Computed values

| Formula | Symmetry | Case | Functional | Remark | Result |
|---|---|---|---|---|---|
| SrAgSeF | P4/nmm | holes | HSE06 + spin-orbit coupling | - | Seebeck coefficient (1e+18 cm⁻³ doping, 900 K) 704 uV/K; Seebeck coefficient (1e+19 cm⁻³ doping, 900 K) 506 uV/K; Seebeck coefficient (1e+20 cm⁻³ doping, 900 K) 312 uV/K; Seebeck coefficient (1e+21 cm⁻³ doping, 900 K) 139 uV/K |
| tetragonal CuGaSnSe4 | I-4 | CB electrons | r²SCAN + spin-orbit coupling | The undoped crystal's own electrons and holes change the coefficient by 10 μV/K or more up to 10¹⁸ per cm³ at 900 K, and the second set's often at heavier doping and lower temperature too. Those values hang on the gap, and on giving electrons and holes the same relaxation time. r2SCAN usually makes a gap too narrow. HSE06 gives these bands a gap of 1.31 eV | Seebeck coefficient (1e+18 cm⁻³ doping, 600 K) -356 uV/K; Seebeck coefficient (1e+19 cm⁻³ doping, 600 K) -185 uV/K; Seebeck coefficient (1e+20 cm⁻³ doping, 600 K) -116 uV/K |